First-principles data

HISS run on monoclinic intermetallic Ag4In5 in C2/m finished: density of electronic states g(E) within roughly 0.4 eV on either side of the Fermi level = 0.266 states/eV per atom
HSE06 run on Pd2InSb in P-6m2 finished: density of electronic states g(E) within roughly 0.4 eV on either side of the Fermi level = 0.405 states/eV per atom